First-principles data

* Rh2CoAl3(110) (space group P4/mmm), 8.3 Å film: vdW-DF2 near-Fermi-level density of states (DOS, window half-width ≈ 0.2 eV) 0.485 states/eV per atom, spin polarisation of the electronic states near the Fermi level -11.98 %, maximum site-projected spin moment 0.298 μ_B
* TaNb8 (space group I4/mmm): hybrid DFT (HSE06) near-Fermi-level density of states (DOS, window half-width ≈ 0.2 eV) 1.201 states/eV per atom
* MgVCo2(110) (space group P4/mmm), 4.0 Å film: DFT (PBEsol) near-Fermi-level density of states (DOS, window half-width ≈ 0.2 eV) 1.039 states/eV per atom, maximum site-projected spin moment 0.000 μ_B
* CaPtCuGa2(100) (space group I-4m2), 6.2 Å film: r²SCAN+SOC near-Fermi-level density of states (DOS, window half-width ≈ 0.2 eV) 0.461 states/eV per atom